Computed values

* Cu₂HfTe₂Se [No. 12], Mg_Cu defect, crystallographic site 4i, (x, y, z) = (0.05, 0, 0.16): r2SCAN with HSE06 band edges transition level above valence band (+1/0) 0.82 eV, transition level below conduction band (+1/0) 0.07 eV
* MgSiO₃ perovskite, Siᵢ defect: HSE06 (remark: further charges may be stable) transition level above valence band (+4/+2) 3.21 eV, transition level below conduction band (+4/+2) 4.73 eV, transition level above valence band (+2/0) 6.01 eV, transition level below conduction band (+2/0) 1.92 eV
* Na2LuMoO4(PO4) [Ibca], Lu vacancy: r2SCAN with HSE06 band edges (remark: further charges may be stable) transition level above valence band (+2/+1) 1.04 eV, transition level below conduction band (+2/+1) 4.68 eV, transition level above valence band (-2/-3) 3.03 eV, transition level below conduction band (-2/-3) 2.68 eV
* AlSnSbO6 [P-31c], O vacancy: r2SCAN with HSE06 band edges (remark: further charges may be stable) transition level above valence band (+2/+1) 2.23 eV, transition level below conduction band (+2/+1) 1.33 eV, transition level above valence band (+1/0) 2.37 eV, transition level below conduction band (+1/0) 1.19 eV
* Na3As-type Rb₃Sb, Te_Sb defect: DD-RSH-CAM transition level above valence band (+1/0) 0.99 eV, transition level below conduction band (+1/0) 0.02 eV
* BaSi₆N₈ [No. 44], Va_N defect, Wyckoff position 4c at (0.22, 0, 0.54): HSE06 transition level above valence band (+2/+1) 0.04 eV, transition level below conduction band (+2/+1) 4.48 eV, transition level above valence band (+1/0) 3.33 eV, transition level below conduction band (+1/0) 1.19 eV, transition level above valence band (0/-1) 3.70 eV, transition level below conduction band (0/-1) 0.82 eV
* antifluorite Na₂Se, Mg_Na defect: HSE06 transition level above valence band (+1/0) 2.96 eV, transition level below conduction band (+1/0) 0.09 eV
* Hf₃SiO₈ [No. 121], Oᵢ defect: r2SCAN with HSE06 band edges transition level above valence band (+2/+1) 0.22 eV, transition level below conduction band (+2/+1) 6.10 eV, transition level above valence band (+1/0) 1.09 eV, transition level below conduction band (+1/0) 5.22 eV, transition level above valence band (0/-2) 2.48 eV, transition level below conduction band (0/-2) 3.84 eV